Crystal; System; Functional; Remark; Result
splitting of a free BiF4 molecule into neutral BiF3 and F fragments; -; PBE0-D3(BJ)//ωB97X-D3(BJ); not checked against measurements; 0 K bond dissociation energy 1.05 eV
polar orthorhombic (Pca21) HfO2 with Al on 6.25% of the cation sites and compensating vacancies on 1.56% of the O sites, with the dopants filling adjacent cation planes in turn, normal to the polar phase's b axis; stress-free, Hf30Al2O63 cell, uniform polarization reversal with oxygen crossing the cation planes, through Pbcm; DFT (LDA); not checked against measurements; "switching barrier Eb 170.6 meV per formula unit; energy of the switched state relative to the initial state, with the dopant sites unchanged 0.0 meV per formula unit; spontaneous polarization Ps (half the switched charge along c) 73.0 μC/cm2"
a shorted capacitor of polar (Pca21) Hf0.5Zr0.5O2 (001) between W(110) electrodes; 8 cation planes thick, ordered alloy, bcc W strained to fit the film, abrupt single-domain model, polarization counted from cubic fluorite, with 1 O added for each outermost cation at its top interface, polarized away from the top interface, planes counted from the interface that the polarization points away from; r²SCAN+rVV10; not checked against measurements; "local density of states at the Fermi energy in cation plane 7 0.0084 per eV per cation; local density of states at the Fermi energy in cation plane 8 0.22 per eV per cation"
N–Pb pair (neutral atoms, isolated); lowest electronic state found, relative to the separate atoms; scalar-relativistic LDA; "not checked against measurements; lacks spin-orbit coupling, which matters here"; "E_int at R = 0.8 Å 179.7 eV; E_int at R = 0.9 Å 110.4 eV; E_int at R = 1 Å 67.97 eV; E_int at R = 1.1 Å 41.07 eV; E_int at R = 1.2 Å 23.77 eV; E_int at R = 1.3 Å 12.66 eV"